r2SCAN+rVV10 gives KLaI4 (space group P2/m) a volume of 47 Å³ per atom.
r2SCAN+rVV10 gives PdBrCl3 (space group P1) a volume of 25 Å³ per atom.
r2SCAN+rVV10 gives MgIBr (space group P21/m) a volume of 31 Å³ per atom.
r2SCAN+U predicts that Bi2FeInO6 (space group R3) has a volume of 14 Å³ per atom.